{"formula": "Ge3Sc2Zn2", "sg": "C2/m, #12", "xc": "r2SCAN", "ε_2^inter(3 eV)": 17, "ε_2^inter(5 eV)": 9.7}
{"formula": "BeNbPt2", "sg": "P4/mmm, #123", "xc": "r2SCAN", "ε_2^inter(0.5 eV)": 28, "ε_2^inter(0.75 eV)": 29, "ε_2^inter(1 eV)": 29, "ε_2^inter(1.25 eV)": 34, "ε_2^inter(1.5 eV)": 31, "ε_2^inter(2 eV)": 28}
{"formula": "BiMn2O6Sr", "sg": "I4mm, #107", "xc": "r2SCAN+U", "ε_2^inter(0.5 eV)": 3.4, "ε_2^inter(0.75 eV)": 3.3, "ε_2^inter(1 eV)": 3.1, "ε_2^inter(1.25 eV)": 3.0, "ε_2^inter(1.5 eV)": 3.1, "ε_2^inter(2 eV)": 3.5}
{"formula": "Mo6VW", "sg": "Cmmm, #65", "xc": "r2SCAN", "ε_2^inter(0.5 eV)": 24, "ε_2^inter(0.75 eV)": 22, "ε_2^inter(1 eV)": 27, "ε_2^inter(1.25 eV)": 31, "ε_2^inter(1.5 eV)": 32, "ε_2^inter(2 eV)": 27}
{"formula": "LiPbPd", "sg": "P6_3/mmc, #194", "xc": "r2SCAN", "ε_2^inter(3 eV)": 6.8, "ε_2^inter(5 eV)": 5.6}
{"formula": "AsBiC2Ti4", "sg": "P-6m2, #187", "xc": "r2SCAN", "ε_2^inter(0.5 eV)": 67, "ε_2^inter(0.75 eV)": 51, "ε_2^inter(1 eV)": 48, "ε_2^inter(1.25 eV)": 31, "ε_2^inter(1.5 eV)": 18, "ε_2^inter(2 eV)": 17}
{"formula": "Ti4Rh15Sn", "sg": "P4/mmm", "xc": "r2SCAN", "ε_2^inter(3 eV)": 26, "ε_2^inter(5 eV)": 6.9}
{"formula": "GaNi5S", "sg": "P4/mmm, #123", "xc": "r2SCAN", "ε_2^inter(0.5 eV)": 63, "ε_2^inter(0.75 eV)": 54, "ε_2^inter(1 eV)": 54, "ε_2^inter(1.25 eV)": 52, "ε_2^inter(1.5 eV)": 34, "ε_2^inter(2 eV)": 22}
{"formula": "AsI3La6Si2", "sg": "C2/m, #12", "xc": "r2SCAN+rVV10", "ε_2^inter(3 eV)": 9.7, "ε_2^inter(5 eV)": 5.5}
{"formula": "FeHfIr", "sg": "Imma, #74", "xc": "r2SCAN", "ε_2^inter(3 eV)": 19, "ε_2^inter(5 eV)": 10}
{"formula": "N6NbTi5", "sg": "C2/m, #12", "xc": "r2SCAN", "ε_2^inter(0.5 eV)": 88, "ε_2^inter(0.75 eV)": 31, "ε_2^inter(1 eV)": 14, "ε_2^inter(1.25 eV)": 8.0, "ε_2^inter(1.5 eV)": 5.1, "ε_2^inter(2 eV)": 2.5}
{"formula": "CMo2", "sg": "R-3m, #166", "xc": "r2SCAN", "ε_2^inter(3 eV)": 22, "ε_2^inter(5 eV)": 14}